DFT results

amorphous gallium zinc oxide with an atomic Ga:Zn ratio of 1:5, Zn atom (bonded to 4 O; 3.06 Å from the defect) at interstitial H (charge +1; as a hydroxyl; nearest metals Zn at 2.3 Å, Zn at 2.3 Å, Zn at 2.5 Å, Zn at 2.6 Å and Zn at 2.6 Å)
functional: DFT-r2SCAN
remark: not checked against measurements; a learned potential made the glass; without the cell's charged background, about 0.2 eV higher per unit of positive charge; with the core hole its sign may differ
Zn 1s binding energy shift without final-state effects, relative to the Zn average in the defect-free film: 0.38 eV
ΔE<sub>B</sub>(Zn 1s, initial state) with respect to the same site in the defect-free cell: 0.07 eV